{"compound": "IrInS4", "space_group": "P2/m", "method": "PET-MAD-S 1.6 (machine-learned potential)", "shear modulus (Hill average) [GPa]": 41.62, "Young's modulus (Hill average) [GPa]": 101.2, "Poisson's ratio (Hill average)": 0.216, "longitudinal speed of sound in a polycrystal [km/s]": 4.330, "transverse speed of sound in a polycrystal [km/s]": 2.605, "elastic Debye temperature [K]": 317.9}
{"compound": "indium selenide bromide", "space_group": "P6₃mc, No. 186", "method": "PET-OMAD-S+D3(BJ) (machine-learned potential)", "remark": "doubtful: the cell is unstable against strain in DFT", "shear modulus (Hill average) [GPa]": 13.63, "Young's modulus (Hill average) [GPa]": 35.69, "elastic constant C11 [GPa]": 69.77, "elastic constant C12 [GPa]": 36.65, "elastic constant C13 [GPa]": 14.48, "elastic constant C33 [GPa]": 35.80}
{"compound": "CsCdIrCl₆", "space_group": "P312, No. 149", "method": "vdW-DF-cx", "shear modulus (Hill average) [GPa]": 6.83, "Young's modulus (Hill average) [GPa]": 18.54, "elastic constant C11 [GPa]": 36.70, "elastic constant C12 [GPa]": 21.28, "elastic constant C13 [GPa]": 16.12}
{"compound": "Co₃Pt₂PdNi₆", "space_group": "Pmm2, No. 25", "method": "SevenNet-l3i5 (machine-learned potential)", "shear modulus (Hill average) [GPa]": 82.52, "Young's modulus (Hill average) [GPa]": 219.0, "Poisson's ratio (Hill average)": 0.327, "longitudinal speed of sound in a polycrystal [km/s]": 5.248, "transverse speed of sound in a polycrystal [km/s]": 2.662, "elastic Debye temperature [K]": 386.0}